NbCo6Ga5 (Cmmm) was studied in r²SCAN, where its occupation n_4d per Nb atom equals 4.3, its occupied Nb 4d band centre relative to EF equals -3.48 eV, its occupation n_3d per Co atom equals 7.9, its occupied Co 3d band centre relative to EF equals -2.24 eV, its occupation n_4s per Ga atom equals 1.1 and its occupied Ga 4s band centre relative to EF equals -7.85 eV.
Within r²SCAN, PbIn2O5 (Cmcm) is found to have an occupation n_5p per In atom of 0.7, an occupied In 5p band center relative to the valence band maximum of -2.70 eV, an occupation n_2p per O atom of 4.9 and an occupied O 2p band center relative to the valence band maximum of -1.92 eV.
Within r2SCAN+rVV10, CsTlPaCl6 (P-31c) is found to have an occupation n_5f per Pa atom of 1.8, an occupied Pa 5f band center relative to the valence band maximum of -1.60 eV, an occupation n_3p per Cl atom of 5.4 and an occupied Cl 3p band center relative to the valence band maximum of -4.06 eV.
Within r²SCAN, BaAg2CrS4 (I-42m) is found to have an occupation n_4d per Ag atom of 9.8, an occupied Ag 4d band center relative to the valence band maximum of -4.01 eV, an occupation n_5p per Ba atom of 6.0, an occupied Ba 5p band center relative to the valence band maximum of -13.20 eV, an occupation n_3d per Cr atom of 4.7 and an occupied Cr 3d band center relative to the valence band maximum of -3.10 eV.
Within r²SCAN, Cr5Rh6Ga (Immm) is found to have an occupation n_3d per Cr atom of 4.9, an occupied Cr 3d band centre relative to EF of -1.97 eV, an occupation n_4d per Rh atom of 8.3, an occupied Rh 4d band centre relative to EF of -2.79 eV, an occupation n_4s per Ga atom of 1.2 and an occupied Ga 4s band centre relative to EF of -7.12 eV.
Within r2SCAN+U, Na4CoO3 (Cc) is found to have an occupation n_3d per Co atom of 7.2, an occupied Co 3d band center relative to the valence band maximum of -2.96 eV, an occupation n_2p per O atom of 5.3 and an occupied O 2p band center relative to the valence band maximum of -2.03 eV.
Sc4TiGa5 (P4/mmm) was studied in r²SCAN, where its occupation n_3d per Sc atom equals 1.9, its occupied Sc 3d band centre relative to EF equals -2.06 eV, its occupation n_3d per Ti atom equals 3.0, its occupied Ti 3d band centre relative to EF equals -1.69 eV, its occupation n_4s per Ga atom equals 1.2 and its occupied Ga 4s band centre relative to EF equals -6.91 eV.
Fe2WAl (Fm-3m) was studied in r²SCAN, where its occupation n_3d per Fe atom equals 6.9, its occupied Fe 3d band centre relative to EF equals -2.48 eV, its occupation n_5d per W atom equals 5.0, its occupied W 5d band centre relative to EF equals -3.38 eV, its occupation n_3p per Al atom equals 2.6 and its occupied Al 3p band centre relative to EF equals -4.04 eV.
Within r²SCAN, SrBi3Ru4O14 (C2) is found to have an occupation n_6s per Bi atom of 1.8, an occupied Bi 6s band centre relative to EF of -9.38 eV, an occupation n_6p per Bi atom of 1.3, an occupied Bi 6p band centre relative to EF of -5.00 eV, an occupation n_4d per Ru atom of 5.9 and an occupied Ru 4d band centre relative to EF of -3.72 eV.
Within r²SCAN, Rh2TaGe (I4/mmm) is found to have an occupation n_4d per Rh atom of 8.3, an occupied Rh 4d band centre relative to EF of -3.31 eV, an occupation n_5d per Ta atom of 3.9, an occupied Ta 5d band centre relative to EF of -3.59 eV, an occupation n_4s per Ge atom of 1.3 and an occupied Ge 4s band centre relative to EF of -10.17 eV.
La2Ni3Zn5 (P-4m2) was studied in r²SCAN, where its occupation n_5d per La atom equals 2.7, its occupied La 5d band centre relative to EF equals -2.34 eV, its occupation n_4f per La atom equals 0.2, its occupied La 4f band centre relative to EF equals -1.54 eV, its occupation n_3d per Ni atom equals 8.9 and its occupied Ni 3d band centre relative to EF equals -1.73 eV.
Within r²SCAN, Na2Cr2As2H (I4/mmm) is found to have an occupation n_1s per H atom of 1.2 and an occupied H 1s band centre relative to EF of -6.25 eV.
Within r²SCAN, Cr8Rh (I4/mmm) is found to have an occupation n_3d per Cr atom of 5.0, an occupied Cr 3d band centre relative to EF of -2.44 eV, an occupation n_4d per Rh atom of 8.3 and an occupied Rh 4d band centre relative to EF of -3.15 eV.
C9H18ClN (P21) was studied in r2SCAN+rVV10, where its occupation n_2p per C atom equals 3.0, its occupied C 2p band center relative to the valence band maximum equals -4.37 eV, its occupation n_1s per H atom equals 0.7, its occupied H 1s band center relative to the valence band maximum equals -5.11 eV, its occupation n_2p per N atom equals 3.2 and its occupied N 2p band center relative to the valence band maximum equals -6.73 eV.
BaSr2LaRh (P4/mmm) was studied in r²SCAN, where its occupation n_5p per Ba atom equals 6.0, its occupied Ba 5p band centre relative to EF equals -14.74 eV, its occupation n_5d per La atom equals 2.4, its occupied La 5d band centre relative to EF equals -1.41 eV, its occupation n_4f per La atom equals 0.2 and its occupied La 4f band centre relative to EF equals -1.83 eV.
Within r²SCAN, Pt6In2B (Fm-3m) is found to have an occupation n_5d per Pt atom of 9.0, an occupied Pt 5d band centre relative to EF of -3.92 eV, an occupation n_5s per In atom of 1.1, an occupied In 5s band centre relative to EF of -7.22 eV, an occupation n_5p per In atom of 2.0 and an occupied In 5p band centre relative to EF of -5.09 eV.
Tl2InVCl6 (P-1) was studied in r2SCAN+U+rVV10, where its occupation n_3d per V atom equals 3.4, its occupied V 3d band center relative to the valence band maximum equals -2.17 eV, its occupation n_3p per Cl atom equals 5.4 and its occupied Cl 3p band center relative to the valence band maximum equals -2.82 eV.
Within r²SCAN, V3W3Sn2 (R32) is found to have an occupation n_3d per V atom of 4.0, an occupied V 3d band centre relative to EF of -1.88 eV, an occupation n_5d per W atom of 5.1, an occupied W 5d band centre relative to EF of -2.62 eV, an occupation n_5s per Sn atom of 1.2 and an occupied Sn 5s band centre relative to EF of -9.10 eV.
Cu3ReCl2F6 (C2/m) was studied in r2SCAN+rVV10, where its occupation n_2p per F atom equals 5.6 and its occupied F 2p band centre relative to EF equals -6.13 eV.
Within r²SCAN, Sc6MnGa2 (P-62m) is found to have an occupation n_3d per Sc atom of 1.8, an occupied Sc 3d band centre relative to EF of -1.27 eV, an occupation n_3d per Mn atom of 5.6, an occupied Mn 3d band centre relative to EF of -3.03 eV, an occupation n_4s per Ga atom of 1.3 and an occupied Ga 4s band centre relative to EF of -6.20 eV.
Within r2SCAN+U, BaFe3(PO4)3 (Imma) is found to have an occupation n_5p per Ba atom of 5.9, an occupied Ba 5p band center relative to the valence band maximum of -11.97 eV, an occupation n_3d per Fe atom of 6.0, an occupied Fe 3d band center relative to the valence band maximum of -4.65 eV, an occupation n_3p per P atom of 1.0 and an occupied P 3p band center relative to the valence band maximum of -6.86 eV.
C14H16CdN10O8 (P-1) was studied in r2SCAN+rVV10, where its occupation n_4d per Cd atom equals 10, its occupied Cd 4d band center relative to the valence band maximum equals -6.00 eV, its occupation n_2p per C atom equals 2.6, its occupied C 2p band center relative to the valence band maximum equals -5.06 eV, its occupation n_2p per O atom equals 4.9 and its occupied O 2p band center relative to the valence band maximum equals -3.45 eV.
Ti9O2N4 (P-3c1) was studied in r²SCAN, where its occupation n_3d per Ti atom equals 2.7, its occupied Ti 3d band centre relative to EF equals -2.44 eV, its occupation n_2p per O atom equals 4.9, its occupied O 2p band centre relative to EF equals -7.44 eV, its occupation n_2p per N atom equals 4.1 and its occupied N 2p band centre relative to EF equals -5.37 eV.
Ba2Ir3Sn5 (Ibam) was studied in r²SCAN, where its occupation n_5p per Ba atom equals 6.0, its occupied Ba 5p band centre relative to EF equals -13.31 eV, its occupation n_5d per Ir atom equals 8.3, its occupied Ir 5d band centre relative to EF equals -2.34 eV, its occupation n_5s per Sn atom equals 1.5 and its occupied Sn 5s band centre relative to EF equals -7.52 eV.
Within r²SCAN, Ba2RhPtIn4 (Amm2) is found to have an occupation n_5s per In atom of 1.3, an occupied In 5s band centre relative to EF of -5.56 eV, an occupation n_5p per In atom of 2.3 and an occupied In 5p band centre relative to EF of -2.60 eV.
CaMgAu (I4/mmm) was studied in r²SCAN, where its occupation n_5d per Au atom equals 9.8 and its occupied Au 5d band centre relative to EF equals -4.86 eV.
Within r2SCAN+rVV10, TiGeSe6 (C2/m) is found to have an occupation n_3d per Ti atom of 2.8, an occupied Ti 3d band center relative to the valence band maximum of -2.34 eV, an occupation n_4s per Ge atom of 1.6, an occupied Ge 4s band center relative to the valence band maximum of -8.02 eV, an occupation n_4p per Ge atom of 2.2 and an occupation n_4p per Se atom of 4.2.
C10H14N2NiO6 (P21) was studied in r2SCAN+rVV10, where its occupation n_2p per C atom equals 2.5, its occupied C 2p band center relative to the valence band maximum equals -5.92 eV, its occupation n_2p per O atom equals 4.8 and its occupied O 2p band center relative to the valence band maximum equals -4.52 eV.
Within r2SCAN+rVV10, C9H4I2OS2 (P21/c) is found to have an occupation n_3p per S atom of 3.7, an occupied S 3p band center relative to the valence band maximum of -3.60 eV, an occupation n_5p per I atom of 4.8 and an occupied I 5p band center relative to the valence band maximum of -1.83 eV.
EuPb2Bi (P4/mmm) was studied in r2SCAN+rVV10, where its occupation n_5d per Eu atom equals 1.8, its occupation n_4f per Eu atom equals 6.8, its occupied Eu 4f band centre relative to EF equals -0.59 eV, its occupation n_6s per Pb atom equals 1.7, its occupied Pb 6s band centre relative to EF equals -8.47 eV and its occupation n_6p per Pb atom equals 2.3.
Within r²SCAN, Y2ZrIn (P4/mmm) is found to have an occupation n_4d per Y atom of 2.1, an occupied Y 4d band centre relative to EF of -1.43 eV, an occupation n_4d per Zr atom of 3.0, an occupied Zr 4d band centre relative to EF of -1.03 eV, an occupation n_5s per In atom of 1.2 and an occupied In 5s band centre relative to EF of -5.76 eV.
Ba2SrB18 (P4/mmm) was studied in r²SCAN, where its occupation n_5p per Ba atom equals 5.9, its occupied Ba 5p band centre relative to EF equals -12.33 eV, its occupation n_2p per B atom equals 2.5 and its occupied B 2p band centre relative to EF equals -4.13 eV.